First-principles data

| compound | symmetry | functional | energy of formation [eV/atom] |
|---|---|---|---|
| Ti6TaV7S26 (titanium tantalum vanadium sulfide) | P-3, No. 147 | r2SCAN | -1.28 |
| BaAgScTe3 (barium silver scandium telluride) | Cmcm, No. 63 | r2SCAN+rVV10 | -1.35 |
| Mg4Rh7Ge6 (magnesium rhodium germanide) | Im-3m, No. 229 | PBEsol | -0.59 |
| Rb-Ag compound Rb4Ag13 | R-3m, No. 166 | r2SCAN+rVV10 | 0.10 |
| Zn2BPN4 | Pc | r2SCAN | -0.67 |
| Nb5ZnGa3 | P63/mcm | r2SCAN | -0.36 |
| ordered CuAlSe0.5S1.5 | C2, No. 5 | r2SCAN | -0.92 |
| ThRu2Ge2 | I4/mmm | r2SCAN | -0.74 |
| RbPtGa2 | R-3m | r2SCAN+rVV10 | -0.43 |
| Rh4AuSb12 (rhodium gold antimonide) | Im-3, No. 204 | r2SCAN | -0.33 |
| Co4NiPt4 | C2/m | r2SCAN | -0.07 |
| Y-Ni-Cu compound Y5Ni10Cu2 | Imm2, No. 44 | r2SCAN | -0.29 |